First-principles data

Formula & System & Functional & Remark & Result \\
\hline
hydroxylated monoclinic HfO2(-111) surface (2.3 terminal OH/nm², 2.3 bridging OH/nm²) & C atom (in C12H30N4W; bonded to 3 H and N; C-N 1.48 Å) of reacted W(NtBu)2(NMe2)2 (turned into C12H31N4OW (with OH from the slab, on Hf and O)), coverage 0.57 per nm² & PBEsol ΔSCF on r²SCAN+rVV10 geometries & not checked against measurements; other products may be lower & ΔBE(C 1s) relative to C coordinated to 3 H and one N in gaseous W(NtBu)2(NMe2)2 -1.27 eV \\
bare W(110) & C atom (in CH3Al; bonded to 3 H and Al) of the adsorbed product of the step AlMe2* → AlMe* + Me* (earlier: AlMe3 monomer dissociates at its bond to Me), coverage 0.88 per nm² & RPBE ΔSCF on r²SCAN+rVV10 geometries & not checked against measurements; the product may have lower forms; a charge-transfer final state, so the main line may lie higher & vacuum-referenced C 1s BE shift (adsorbate-free substrate's work function added) from the vapor-phase AlMe3 value for C with bonds to 3 H and Al -1.29 eV \\